Calculated properties

baddeleyite-type hafnium(IV) oxide, (In_Hf + Ti_Hf) complex, net charge -1 e / r²SCAN (remark: such values missed their lab check, which had only other elements) / initial-state Hf 4f binding-energy shift from the perfect crystal (one atom 3.1 Å from the defect's centre) -0.14 eV / initial-state Hf 4f binding-energy shift from the perfect crystal (one atom 4.3 Å from the defect's centre) -0.25 eV
reaction chd* → cyclo[CH2CHCHCHCHCH]* + H* on Ru(0001) precovered with 11.8 H per nm², 1.02 nm² cell, chd: 1,3-cyclohexadiene / r2SCAN+rVV10//rev-vdW-DF2 (remark: the same calculation in rev-vdW-DF2 missed its lab check on clean surfaces' barriers; any barrier to entering the layer is left out) / energy of the transition state relative to the gas-phase reactant -1.81 eV
amorphous In-Zn mixed oxide with a molar In-to-Zn ratio of 5:1, O atom (bonded to 4 In; 3.95 Å from the defect) at an O vacancy holding two H (charge +2; as one H on metal and a hydroxyl; the missing O was bonded to 3 In; nearest metals In at 1.9 Å, In at 2.2 Å, In at 2.7 Å, In at 3.1 Å and In at 3.3 Å) / r²SCAN (remark: not checked against measurements; a learned potential made the glass; without the cell's charged background, about 0.2 eV higher per unit of positive charge; with the core hole its sign may differ) / initial-state O 1s binding-energy shift (relative to its element's mean in the defect-free film) 0.18 eV / initial-state O 1s binding-energy shift (relative to the same atom without the defect) 0.23 eV
TaP (tantalum monophosphide) (I41md, no. 109), isolated 0.57 nm thick (001) slab, 4 atomic layers thick, inequivalent surfaces, Ta-terminated top covered by an ordered fluorine overlayer at 9 atoms nm⁻², T = 300 K, current ∥ the more conductive in-plane ⟨100⟩ axis / RPBE on rescaled r2SCAN geometries (remark: not checked against measurements; for the clean film: functionals differ widely on its moments) / ratio to the clean film's ballistic conductance (along the same crystal direction) 1.11